First-principles data

With r²SCAN, we obtain for rhombohedral Ba3 O6 Pr1 Rh1 in #167 a valence-band hole effective mass within the ab plane of 6.7 mₑ and a m*_h,∥c of 4.2 mₑ.

Calculations on triclinic C₉H₉BrN₂O₄ in #2 with r2SCAN+rVV10 yield a hole effective mass at 25° from the normal to the bc plane of 9.4 mₑ, a hole mass 9° off [011] of 18 mₑ and a hole mass 16° off [1−11] of 37 mₑ.